At the r2SCAN-D4//ωB97X-D3(BJ) level, the gas-phase dissociative electron attachment e⁻ + RhCp(CO)(OH2) → RhCp(CO)⁻ + H2O (remark: not checked against measurements) shows a 0 K thermochemical limit for the reaction of -0.82 eV.

At the ωB97M-V//ωB97X-D3(BJ) level, the I-loss channel forming Co(CO)3⁻ in DEA to gaseous CoI(CO)3 (remark: not checked against measurements; the double hybrid and the other functionals disagree; a ground state's spin is unsure) shows a 0 K thermochemical limit for the reaction of 1.18 eV.

According to PBE0-D3(BJ)//ωB97X-D3(BJ), the electron-induced heterolytic cleavage WO2Br2 → WO2Br⁺ + Br⁻ in the gas phase (remark: not checked against measurements) has a 0 K thermochemical limit for the reaction of 10.05 eV.

According to B2GP-PLYP-D3(BJ)//ωB97X-D3(BJ), the gas-phase dissociative electron attachment e⁻ + SiH3(StBu) → SiH3 + StBu⁻ (remark: not checked against measurements) has a 0 K thermochemical limit for the reaction of 1.59 eV.

According to B2GP-PLYP-D3(BJ)//ωB97X-D3(BJ), the electron-attachment-induced cleavage of vapor-phase TaOI2 into neutral TaOI and the atomic iodine anion (remark: not checked against measurements; a ground state's spin is unsure) has a 0 K thermochemical limit for the reaction of 1.02 eV.

At the B2GP-PLYP-D3(BJ)//ωB97X-D3(BJ) level, the gas-phase reaction e + WCl5(AsH3) → WCl4(AsH3) + Cl⁺ + 2e (remark: not checked against measurements) shows a 0 K thermochemical limit for the reaction of 15.66 eV.

At the r2SCAN-D4//ωB97X-D3(BJ) level, the gas-phase dissociative electron attachment e⁻ + AlMe2 → AlMe + CH3⁻ (remark: not checked against measurements) shows a 0 K thermochemical limit for the reaction of 2.13 eV.

At the ωB97M-V//ωB97X-D3(BJ) level, the gas-phase dissociative ionization e⁻ + ZnMe(OEt) → ZnMe⁺ + OEt + 2 e⁻ (remark: not checked against measurements; a structure keeps a stray imaginary mode) shows a 0 K thermochemical limit for the reaction of 10.92 eV.